Calculated properties

## a-InGaZnO4 (low density, 4.75 g/cc), In atom (neighbours O at 2.02, 2.06, 2.07 and 2.11 Å; nearest metal Ga at 3.13 Å; 2.48 Å from the defect) at an O vacancy (charge +2; the missing O was bonded to 1 In and 2 Ga; nearest metals In at 2.5 Å, Ga at 2.6 Å, Ga at 2.8 Å, Zn at 3.3 Å and Zn at 3.3 Å)
r2SCAN results
remark: such values missed their lab check, which had only other elements; a learned potential made the glass
C_Q(¹¹⁵In): 341 MHz
quadrupolar asymmetry parameter ηQ: 0.57